{"formula": "pyrite-type SiN2", "xc": "PBEsol", "wavenumber of the lowest-lying optical phonon at the Brillouin zone centre (negative if imaginary) [cm^-1]": 402.2, "mean phonon thermal conductivity κph at a temperature of 300 K [W/(m·K)]": 214.4, "average κL at 300 K (isotopically pure) [W/(m·K)]": 232.0}
{"formula": "Al1 Cu1 Ni1 Ti1", "sg": "F-43m, no. 216", "case": "under an applied pressure of 8 GPa", "xc": "PBEsol", "wavenumber of the lowest-lying optical phonon at the Brillouin zone centre (negative if imaginary) [cm^-1]": 149.4}
{"formula": "Mn2 O6 Y1", "sg": "P-31m, no. 162", "xc": "r2SCAN", "wavenumber of the lowest-lying optical phonon at the Brillouin zone centre (negative if imaginary) [cm^-1]": 154.7}
{"formula": "HfSn3Zr4N2", "sg": "Fmmm", "xc": "MACE-MPA-0 (machine-learned potential)", "wavenumber of the lowest-lying optical phonon at the Brillouin zone centre (negative if imaginary) [cm^-1]": -79.78}
{"formula": "Ge1 O4 Pt1", "sg": "I4_1md, no. 109", "xc": "SevenNet-l3i5 (machine-learned potential)", "wavenumber of the lowest-lying optical phonon at the Brillouin zone centre (negative if imaginary) [cm^-1]": 51.05}
{"formula": "CuPt-ordered InAlP2", "sg": "R3m", "xc": "PBEsol", "wavenumber of the lowest-lying optical phonon at the Brillouin zone centre (negative if imaginary) [cm^-1]": 75.22, "mean phonon thermal conductivity κph at a temperature of 300 K [W/(m·K)]": 35.41, "phonon thermal conductivity perpendicular to the c-axis at 300 K [W/(m·K)]": 39.88, "c-axis component of the lattice thermal conductivity tensor at 300 K [W/(m·K)]": 26.48, "average κL at 300 K (isotopically pure) [W/(m·K)]": 35.54}
{"formula": "Ag2 Ga2 S1 Se3", "sg": "C2, no. 5", "case": "under biaxial strain of +1.6% in the (001) plane, other dimensions fixed", "xc": "PBEsol", "wavenumber of the lowest-lying optical phonon at the Brillouin zone centre (negative if imaginary) [cm^-1]": 27.51}
{"formula": "As2 Ga6 P3 Sb1", "sg": "P-4m2, no. 115", "xc": "PET-MAD-S 1.6 (machine-learned potential)", "wavenumber of the lowest-lying optical phonon at the Brillouin zone centre (negative if imaginary) [cm^-1]": 52.36, "mean phonon thermal conductivity κph at a temperature of 300 K [W/(m·K)]": 23.93, "phonon thermal conductivity perpendicular to the c-axis at 300 K [W/(m·K)]": 27.23, "c-axis component of the lattice thermal conductivity tensor at 300 K [W/(m·K)]": 17.33, "average κL at 300 K (isotopically pure) [W/(m·K)]": 24.48}
{"formula": "Al3 As2 In1 Sb2", "sg": "R3m, no. 160", "case": "under biaxial strain of +3% in the (0001) plane, other dimensions fixed", "xc": "HSE06", "wavenumber of the lowest-lying optical phonon at the Brillouin zone centre (negative if imaginary) [cm^-1]": 44.33}
{"formula": "F8 Mg1 O2 P1 V1", "sg": "Cm, no. 8", "xc": "HSE06+D3(BJ)", "wavenumber of the lowest-lying optical phonon at the Brillouin zone centre (negative if imaginary) [cm^-1]": 47.42}
{"formula": "InGa2P3", "sg": "P63mc", "xc": "PBEsol", "wavenumber of the lowest-lying optical phonon at the Brillouin zone centre (negative if imaginary) [cm^-1]": 39.20, "mean phonon thermal conductivity κph at a temperature of 300 K [W/(m·K)]": 39.51, "phonon thermal conductivity perpendicular to the c-axis at 300 K [W/(m·K)]": 44.40, "average κL at 300 K (isotopically pure) [W/(m·K)]": 41.18}
{"formula": "Al2 Bi1 La1 O6", "sg": "R3, no. 146", "xc": "MACE-MPA-0 (machine-learned potential)", "wavenumber of the lowest-lying optical phonon at the Brillouin zone centre (negative if imaginary) [cm^-1]": 96.35}
{"formula": "Cu3Au-type TiIr3", "xc": "PBEsol", "wavenumber of the lowest-lying optical phonon at the Brillouin zone centre (negative if imaginary) [cm^-1]": 133.6, "EPC constant λ": 0.394, "average distance an electron travels between collisions at 300 K [nm]": 7.928}
{"formula": "Si6 W1 Zr2", "sg": "C222, no. 21", "xc": "PET-OMat-S (machine-learned potential)", "wavenumber of the lowest-lying optical phonon at the Brillouin zone centre (negative if imaginary) [cm^-1]": 124.4}
{"formula": "Ni2GeO4", "sg": "Fd-3m", "case": "-2% biaxial strain in the (001) plane", "xc": "PET-OMat-S (machine-learned potential)", "wavenumber of the lowest-lying optical phonon at the Brillouin zone centre (negative if imaginary) [cm^-1]": 145.4}
{"formula": "As1 F5 K2", "sg": "I4mm, no. 107", "xc": "HSE06", "wavenumber of the lowest-lying optical phonon at the Brillouin zone centre (negative if imaginary) [cm^-1]": 44.38}
{"formula": "Ge2 Si1 Sn1", "sg": "Pm, no. 6", "case": "uniaxially strained by +2% along [010], zero transverse strain", "xc": "PET-OMAD-S (machine-learned potential)", "wavenumber of the lowest-lying optical phonon at the Brillouin zone centre (negative if imaginary) [cm^-1]": 37.66}
{"formula": "Al1 Au1 Cd2 Se4", "sg": "I-42m, no. 121", "xc": "HSE06", "wavenumber of the lowest-lying optical phonon at the Brillouin zone centre (negative if imaginary) [cm^-1]": 16.10}
{"formula": "Al1 Sc3 Si2", "sg": "Immm, no. 71", "case": "+3.38% shear deformation between [100] and [010]", "xc": "r2SCAN", "wavenumber of the lowest-lying optical phonon at the Brillouin zone centre (negative if imaginary) [cm^-1]": 152.0}
{"formula": "La3 P2 S1", "sg": "Immm, no. 71", "xc": "WC", "wavenumber of the lowest-lying optical phonon at the Brillouin zone centre (negative if imaginary) [cm^-1]": 104.2}
{"formula": "F2 O6 P2 Te1", "sg": "P-3, no. 147", "case": "biaxially strained by +1% in the (0001) plane", "xc": "r2SCAN+D3(BJ)", "wavenumber of the lowest-lying optical phonon at the Brillouin zone centre (negative if imaginary) [cm^-1]": 16.30}
{"formula": "In2 O2 Sr2 Te3", "sg": "C2/m, no. 12", "xc": "HSE06", "wavenumber of the lowest-lying optical phonon at the Brillouin zone centre (negative if imaginary) [cm^-1]": 25.72}
{"formula": "C1 Nb1 W1", "sg": "P-3m1, no. 164", "xc": "PET-MAD-S 1.6 (machine-learned potential)", "wavenumber of the lowest-lying optical phonon at the Brillouin zone centre (negative if imaginary) [cm^-1]": 60.80}
{"formula": "Al3 As3 In1 Sb1", "sg": "P3m1, no. 156", "xc": "BEEF-vdW", "wavenumber of the lowest-lying optical phonon at the Brillouin zone centre (negative if imaginary) [cm^-1]": 41.29}
{"formula": "RbK2LaBr6", "sg": "R3", "xc": "WC", "wavenumber of the lowest-lying optical phonon at the Brillouin zone centre (negative if imaginary) [cm^-1]": 34.60}
{"formula": "F6 La1 W1", "sg": "Fm-3m, no. 225", "xc": "PBEsol", "wavenumber of the lowest-lying optical phonon at the Brillouin zone centre (negative if imaginary) [cm^-1]": 53.71}
{"formula": "Hf1 Mn4 Zr1", "sg": "F-43m, no. 216", "xc": "PET-OMat-S (machine-learned potential)", "wavenumber of the lowest-lying optical phonon at the Brillouin zone centre (negative if imaginary) [cm^-1]": 133.7}
{"formula": "Ag1 Be1 O4 V1", "sg": "I-4, no. 82", "xc": "PET-OMat-S (machine-learned potential)", "wavenumber of the lowest-lying optical phonon at the Brillouin zone centre (negative if imaginary) [cm^-1]": 62.13, "mean phonon thermal conductivity κph at a temperature of 300 K [W/(m·K)]": 2.409, "phonon thermal conductivity perpendicular to the c-axis at 300 K [W/(m·K)]": 2.687, "c-axis component of the lattice thermal conductivity tensor at 300 K [W/(m·K)]": 1.853, "average κL at 300 K (isotopically pure) [W/(m·K)]": 2.412}
{"formula": "Ba3Au2Cd2As4", "sg": "P-3m1", "xc": "PBEsol", "wavenumber of the lowest-lying optical phonon at the Brillouin zone centre (negative if imaginary) [cm^-1]": 31.71}
{"formula": "Cu2 Sn3", "sg": "P-3m1, no. 164", "xc": "PBEsol", "wavenumber of the lowest-lying optical phonon at the Brillouin zone centre (negative if imaginary) [cm^-1]": 63.21}
{"formula": "Li2 Na1 P2 Sc1", "sg": "P-3m1, no. 164", "xc": "r2SCAN", "wavenumber of the lowest-lying optical phonon at the Brillouin zone centre (negative if imaginary) [cm^-1]": 102.0, "orientationally averaged electronic relative permittivity εr,∞": 10.24, "n∞ (orientational average)": 3.199}
{"formula": "Ag1 Al1 Cd2 Se4", "sg": "I-42m, no. 121", "xc": "r2SCAN", "wavenumber of the lowest-lying optical phonon at the Brillouin zone centre (negative if imaginary) [cm^-1]": 33.78, "mean phonon thermal conductivity κph at a temperature of 300 K [W/(m·K)]": 2.062, "phonon thermal conductivity perpendicular to the c-axis at 300 K [W/(m·K)]": 2.066, "c-axis component of the lattice thermal conductivity tensor at 300 K [W/(m·K)]": 2.054, "average κL at 300 K (isotopically pure) [W/(m·K)]": 2.072}